DFT results

We ran r2SCAN meta-GGA on Mn1 O4 W1 (I4_1md, #109) and found that its theoretical band gap is 1.01 eV.
We ran HSE06 hybrid DFT on La1 N4 Sr1 Tc1 (Pnma, #62) and found that its theoretical band gap is 2.70 eV.
We ran HSE06 hybrid DFT on Bi1 F6 Li3 (P-1, #2) and found that its theoretical band gap is 6.67 eV.
We ran DD-r2SCANH with spin-orbit coupling on ordered Hg0.8Cd0.2O (C2, #5) and found that its theoretical band gap is 2.83 eV.
When B1 N2 Sc1 (R-3m, #166) is calculated with HSE06 hybrid DFT, the theoretical band gap is 3.29 eV.
When KCaAs (P-6m2) is calculated with HSEsol, the theoretical band gap is 0.65 eV.
When K1 O6 Pt2 Sc1 (C2/m, #12) is calculated with HSE06 hybrid DFT, the theoretical band gap is 3.66 eV.
As measured, AgIn5S8 (Fd-3m) has a band gap of 1.8 eV (Pt-loaded photocatalyst). We ran DD-r2SCANH with spin-orbit coupling on cubic spinel AgIn5S8 (F-43m, #216) and found that its theoretical band gap is 1.24 eV.